Computed values

At the a mean-field microkinetic model on rev-vdW-DF2 (worse than guessing on published processes) level, thermal ALD of Ru on Ru(0001) using RuF5 and B2H6 (doses: 10 Pa for 2 s then 100 Pa for 10 s, with 5 s purges) (remark: this model missed its lab check; by-products leave only because the model's crowding weakens their binding; self-limited growth, with solid Ru2B3 favoured; the outcome rests on a by-product's vapour pressure, which is very unsure) shows a net Ru GPC at 100 °C of 0.83 atoms/nm².